| compound | space group | system | method | remark | cell volume per atom [Å³/atom] |
|---|---|---|---|---|---|
| MgCu₃O₄ | P-43m, No. 215 | at p = 8 GPa | DFT (LDA) | doubtful | 10.5 |
| ordered W₀.₇₅Mo₀.₂₅S₂ | Pmm2, No. 25 | +0.8% (010) biaxial strain | PBE+D3(BJ) | - | 17.6 |